Simulation summary

Bi3Al3Mo2Se13(0001) surface (space group P312) | r²SCAN+rVV10 | ionization potential 4.46 eV
BaAl2Si4S12(110) surface (space group P4/mcc) | r²SCAN+rVV10 | ionization potential 5.36 eV
Ni9Al2O12(112) surface (space group C2/m) | r²SCAN+U | ionization potential 5.73 eV
BaCa2O3(01-12) surface (space group P-3m1) | DFT (r2SCAN) | ionization potential 3.72 eV
LaNb3O9 (space group C2/m), (201) surface | DFT (PBEsol) | ionization potential 6.02 eV
Rb4Zr5O12(0001) surface (space group R-3) | r²SCAN+rVV10 | ionization potential 3.97 eV
AuRhS2(11-20) surface (space group R3m) | r²SCAN+rVV10 | ionization potential 5.63 eV
BaCN2 (space group R-3m), (01-12) surface | DFT (r2SCAN) | ionization potential 4.00 eV
BiP9 (space group P21/c), (011) surface | DFT (r2SCAN) | ionization potential 5.55 eV
Cs2Cu2MgI3Br3(101) surface (space group P21/m) | r²SCAN+rVV10 | ionization potential 4.41 eV
AgAu2Sc2InO6 (space group C2/m), (113) surface | DFT (r2SCAN) | ionization potential 5.25 eV
monazite neodymium vanadate(110) surface | DFT (r2SCAN) (remark: 4f levels left out) | ionization potential 7.38 eV